Simulation summary

cerium-doped tetragonal-phase Hf0.5Zr0.5O2 (P42/nmc), doping level 12.5% of cation sites (coherent with the (001) plane of the polar phase at -2% biaxial strain, in its own most stable orientation, one SQS supercell (Hf14Zr14Ce4O64)) was studied in HSE06 on r2SCAN+rVV10 geometries (remark: not checked against measurements), where its highest filled level relative to the polar Pca21 film's (aligned at the anions) equals -0.17 eV and its lowest empty level relative to the polar Pca21 film's (aligned at the anions) equals -0.12 eV.
The band of the skeletal bend at CH bonded to two C (mixed with the C-C stretch of CH bonded to two C; the highest in wavenumber of 3 such; 2 modes per cell) at the reacting site after the step N-H* + SiPh(OMe)3 → N-SiPh(OMe)2* + MeOH on β-Si3N4(0001) covered with NH2 (6.0 nm⁻²) and NH (6.0 nm⁻²) (cell area 1.5 nm²) was studied in DFT-PBEsol (remark: not checked against measurements; the product may have lower forms), where its infrared intensity (per cell, field normal to the surface) equals 1.6 km/mol.
Within DFT-PBEsol, carbon at the coincidence-lattice interface of iridium (111) with the nitrogen-terminated (111) face of TiN (solute coverage 1 atom per 1.02 nm², 16:13 coincidence cell, 13.9° rotation, TiN strained 0.8% and 0.8%) (remark: the same calculation in r2SCAN missed its lab check; an idealized interface, with no sites tried inside the TiN) is found to have a Rice-Wang change in the work of separation per solute atom (negative if embrittling) (solute on the TiN fracture surface) of -0.66 eV.
near-interface B_Si in the SiO2/Si3N4 system (a-SiO2 side, 0.8 Å from interface 2, local coordination 1 N + 3 O) was studied in DFT-HSE06 (remark: one site in one model), where its net spin moment (charge state -1) equals 0.00 μB, its length of the B atom's shortest bond, to O (charge state -1) equals 1.468 Å and its intrinsic atomic orbital (IAO) charge of the B atom (charge state -1) equals 0.59 e.
Within BEEF-vdW on rev-vdW-DF2 geometries, an ordered monolayer of the carboxylic acid C11H5F17O2 (R-COOH → RCOO* + H*, R = 1H,1H,2H,2H-perfluorodecyl, H* on a surface anion) on bare (001) surface of the monoclinic polymorph of ZrO2 (packing density 3.73 molecules/nm², 1 per supercell) (remark: this kind of calculation missed its lab check; such changes were mostly too negative; the surface may rebuild to a lower form; includes a rearrangement of the surface) is found to have a change in work function on coating (the step in the vacuum level, with no band bending) of 0.39 eV.
the reaction of the SiGe model cluster SiH(GeH3)2-GeH3 with OH⁻ and N(CH3)4⁺ in water that breaks the Si–Ge bond (3 extra explicit H2O, [preassociated etchant] = 1 M, associative mechanism) was studied in r2SCAN-D4/SMD//B3LYP-D4 (remark: this method missed its lab check; no saddle was found, so a constrained structure stands in for it), where its Gibbs energy of the second transition state relative to the separated reactants (Si-Ge breaks, 25 °C) equals 45.9 kJ/mol.
Cd on Ga's site next to F on N's site in wurtzite GaN (space group P63mc) (in its lowest form at each charge) was studied in DFT-HSE06 (remark: a charge isn't stable at this strain; not checked against measurements), where its change in formation energy at +2% biaxial strain in the (001) plane (charge -1, Fermi level at the valence band top) equals -493 meV.
The band of the symmetric Rh-Si stretch of Si bonded to three Rh (one mode per cell) at the reacting site after the step SiH3* → SiH2* + H* (earlier: SiH4 dissociates at its bond to H) on bare Rh(111) (1.0 nm² cell) was studied in r2SCAN+rVV10 (remark: not checked against measurements; two H had left the Si atom beforehand, which the equation doesn't show; the product may have lower forms), where its infrared intensity (per cell, field normal to the surface) equals 0.2 km/mol.